First-principles data

According to DFT-HSE06, CsAgTe [P63/mmc, No. 194] has a theoretical minimum vertical gap between the valence and conduction bands of 1.47 eV.